Computed values

According to r²SCAN+D3(BJ), a 2D sheet of Cd2I2BrCl (remark: doubtful: it includes the strain energy of another functional's geometry) has a mixing enthalpy ΔH_mix with respect to Cd2I3Cl and Cd2Br3Cl in the same 2D structure of 0.291 meV per atom.